Simulation summary

| crystal | symmetry | system | theory | remark | result |
|---|---|---|---|---|---|
| brookite titanium dioxide | Pbca, orthorhombic | +4.5% shear deformation between [100] and [001] | rigid-ion Morse (force field) | - | strain energy per atom 7.908 meV atom⁻¹; σ_shear 5.191 GPa |
| orthorhombic In3GaSbAs3 | Amm2, orthorhombic | (100) biaxial strain, ε = +1.2% | SevenNet-0 (machine-learned potential) | - | strain energy per atom 1.881 meV atom⁻¹; average of the two in-plane principal stresses (tension taken as positive) 0.837 GPa |
| Pb4SSe2Te | P2/m | +1.6% biaxial strain in the (001) plane, other dimensions held | optB88-vdW | - | strain energy per atom 5.125 meV atom⁻¹; average of the two in-plane principal stresses (tension taken as positive) 1.569 GPa |
| tetragonal Ta2Co | I4/mcm, tetragonal | (110) biaxial strain, ε = -1% | HSE | - | strain energy per atom 2.358 meV atom⁻¹; average of the two in-plane principal stresses (tension taken as positive) -2.634 GPa |
| tetragonal MgB2GeN4 | I-42m, tetragonal | +1.2% [100] uniaxial strain | r²SCAN | - | strain energy per atom 1.003 meV atom⁻¹; longitudinal stress in uniaxial tension (+) or compression (−) 3.200 GPa |
| tetragonal Sr2OPo | P4/nmm, tetragonal | +3% shear deformation between [001] and [110] | mBEEF | - | strain energy per atom 1.161 meV atom⁻¹; σ_shear 0.436 GPa |
| triclinic Ba3As2P4N8O6 | P-1, triclinic | +1.2% [001] uniaxial strain | r2SCAN+SOC | - | strain energy per atom 0.976 meV atom⁻¹; longitudinal stress in uniaxial tension (+) or compression (−) 1.906 GPa |
| monoclinic potassium hydrosulfide (KHS) | P2_1/m, monoclinic | (001) biaxial strain, ε = -2.4% | PET-OMAD-S (machine-learned potential) | - | strain energy per atom 3.483 meV atom⁻¹; average of the two in-plane principal stresses (tension taken as positive) -1.120 GPa |
| 2H-WSe2 | P63/mmc | +4.5% shear strain between [11-20] and [0001] | rVV10 | - | strain energy per atom 1.859 meV atom⁻¹; σ_shear 0.583 GPa |
| tetragonal VIr2Zn | P4/mmm, tetragonal | (001) biaxial strain, ε = +2% | AM05 | doubtful | strain energy per atom 8.449 meV atom⁻¹ |
| orthorhombic TiGeO4 | Cmmm, orthorhombic | [001] axis strained by +1.5%, remaining dimensions unchanged | r²SCAN | - | strain energy per atom 3.350 meV atom⁻¹; longitudinal stress in uniaxial tension (+) or compression (−) 7.711 GPa |
| orthorhombic calcium orthostannate (Ca2SnO4) | Pbam, orthorhombic | (001) biaxial strain, ε = +3% | AM05 | - | strain energy per atom 17.26 meV atom⁻¹; average of the two in-plane principal stresses (tension taken as positive) 6.665 GPa |
| orthorhombic chromium monoboride (CrB) | Cmcm, orthorhombic | +1.5% shear deformation between [001] and [010] | CHGNet 0.3.0 (machine-learned potential) | - | strain energy per atom 0.385 meV atom⁻¹; σ_shear 0.984 GPa |
| tetragonal TaNO | I4_1md, tetragonal | (001) biaxial strain, ε = +0.75% | r²SCAN | - | strain energy per atom 1.773 meV atom⁻¹; average of the two in-plane principal stresses (tension taken as positive) 2.896 GPa |
| SrAl2C2 | P-3m1 | +2.4% biaxial strain in the (0001) plane, other dimensions held | DFT-LDA | - | strain energy per atom 15.38 meV atom⁻¹; average of the two in-plane principal stresses (tension taken as positive) 7.189 GPa |
| δ-Pd2Al3 | P-3m1, trigonal | (11-20) biaxial strain, ε = -1% | PET-OMat-S (machine-learned potential) | - | strain energy per atom 2.493 meV atom⁻¹; average of the two in-plane principal stresses (tension taken as positive) -2.470 GPa |
| trigonal In4P3As | P3m1, trigonal | +1.6% [0001] uniaxial strain | PET-MAD-S 1.6 (machine-learned potential) | - | strain energy per atom 2.195 meV atom⁻¹; longitudinal stress in uniaxial tension (+) or compression (−) 1.697 GPa |
| Na2PbGeSe4 | Cm | +2.25% biaxial strain in the (010) plane, other dimensions held | SevenNet-l3i5 (machine-learned potential) | - | strain energy per atom 3.269 meV atom⁻¹; average of the two in-plane principal stresses (tension taken as positive) 0.837 GPa |
| monoclinic silver tetrachloroaurate (AgAuCl4) | C2/c, monoclinic | (001) biaxial strain, ε = -2% | r2SCAN+D3(BJ) | - | strain energy per atom 1.178 meV atom⁻¹; average of the two in-plane principal stresses (tension taken as positive) -0.409 GPa |
| hexagonal CsKPdGe2 | P-6m2, hexagonal | (10-10) in-plane biaxial strain of +2%, no out-of-plane cell relaxation | r²SCAN | - | strain energy per atom 8.461 meV atom⁻¹; average of the two in-plane principal stresses (tension taken as positive) 1.509 GPa |
| rhombohedral In3Al2Sb2As3 | R3m, rhombohedral | +2% [1-100] uniaxial strain | GGA-PBEsol | - | strain energy per atom 1.972 meV atom⁻¹; longitudinal stress in uniaxial tension (+) or compression (−) 1.278 GPa |
| tetragonal MgZnO2 | P4/mmm, tetragonal | [110] axis strained by +1%, remaining dimensions unchanged | SCAN+rVV10 | - | strain energy per atom 0.906 meV atom⁻¹; longitudinal stress in uniaxial tension (+) or compression (−) 3.124 GPa |
| orthorhombic copper monotelluride | - | (001) biaxial strain, ε = +1.5% | r2SCAN+D3(BJ) | - | strain energy per atom 2.762 meV atom⁻¹; average of the two in-plane principal stresses (tension taken as positive) 1.212 GPa |
| tetragonal Ga2BAs3 | I-4m2, tetragonal | (001) biaxial strain, ε = -1.5% | PBEsol+D3(BJ) | - | strain energy per atom 4.291 meV atom⁻¹; average of the two in-plane principal stresses (tension taken as positive) -2.428 GPa |
| monoclinic Pt2AgAu | P2/m, monoclinic | (001) biaxial strain, ε = +2% | PET-MAD-S 1.6 (machine-learned potential) | - | strain energy per atom 11.38 meV atom⁻¹; average of the two in-plane principal stresses (tension taken as positive) 5.148 GPa |
| InAlCl6 | C2 | +1% biaxial strain in the (001) plane, other dimensions held | vdW-DF-cx | - | strain energy per atom 1.180 meV atom⁻¹; average of the two in-plane principal stresses (tension taken as positive) 0.719 GPa |
| L12 TiCo3 | Pm-3m | +1.2% biaxial strain in the (110) plane | MEAM (force field) | - | strain energy per atom 3.638 meV atom⁻¹; average of the two in-plane principal stresses (tension taken as positive) 4.094 GPa |
| rhombohedral LaPdCuZn | R3m, rhombohedral | (11-20) biaxial strain, ε = -3.6% | optB88-vdW | doubtful | strain energy per atom 20.49 meV atom⁻¹ |
| rhombohedral nickel carbide | - | (0001) in-plane biaxial strain of +2.4%, no out-of-plane cell relaxation | MACE-MPA-0 (machine-learned potential) | - | strain energy per atom 15.23 meV atom⁻¹; average of the two in-plane principal stresses (tension taken as positive) 9.714 GPa |
| trigonal ScInN2 | P3m1, trigonal | -4.5% [1-100] uniaxial strain | r²SCAN | - | strain energy per atom 13.50 meV atom⁻¹; longitudinal stress in uniaxial tension (+) or compression (−) -6.022 GPa |
| LaAlSeS | Pm | -0.8% biaxial strain in the (001) plane | GGA-PBEsol | - | strain energy per atom 1.199 meV atom⁻¹; average of the two in-plane principal stresses (tension taken as positive) -1.050 GPa |
| L12 Ag3In | - | -0.5% [111] uniaxial strain | GGA-PBEsol | doubtful: the k-mesh, or the interpolation on it, may be too coarse | strain energy per atom -0.009 meV atom⁻¹; longitudinal stress in uniaxial tension (+) or compression (−) -0.196 GPa |